Calculated properties

At the hybrid DFT (HSE06) level, a substitutional Br impurity at the O site (BrO) in monoclinic hafnium dioxide (on the O site with 3 Hf neighbours at a mean 2.08 Å, net spin 1 μB at charge +4 and 0 μB at charge +3) (remark: it has rearranged away from the named sites; one charge is never the lowest (negative U); such values missed their lab check) shows an effective phonon energy ħΩ in charge state +4, along the +4/+3 configuration coordinate of 23 meV, a Franck–Condon shift dFC in charge state +3, from the geometry of charge state +4 of 1.23 eV, an electron–phonon coupling strength (Huang–Rhys factor) in charge state +3, from the geometry of charge state +4 of 41, an effective phonon energy ħΩ in charge state +3, along the +4/+3 configuration coordinate of 25 meV and an emission linewidth at 0 K for electron capture by the +4 charge state of 0.52 eV.